At the r²SCAN on HSE06 geometries level, Se on Si's site next to Zn on Si's site in diamond cubic Si in Fd-3m (charge +1, spin 1/2, about Cs symmetry, nucleus: Si with 4 Si at 2.36 to 2.37 Å, 3.82 Å from the atom with the most spin, mean of 2 alike) (remark: probably depends on the cell's size; the isotropic part lacks core polarization) shows an isotropic part of the ²⁹Si hyperfine tensor of -10.1 MHz and a silicon-29 dipolar hyperfine coupling constant (A∥ − A_iso)/2 of -3.87 MHz.